At the AM05 level, Ba2HfZrO6 (space group P4/mmm) shows an electron band mass of 0.50 m0.
At the PBEsol level, As6Ga8PSb (space group Pmm2) ((001) biaxial strain, ε = -2%) shows an electron band mass of 0.04 m0.
At the PBEsol level, CdMg3O6Zn2 (space group P3m1) shows an electron band mass of 0.29 m0.
According to r²SCAN, Sr2BiTaO6 (space group Pmm2) (at 4 GPa) (remark: doubtful) has an electron band mass of 1.31 m0.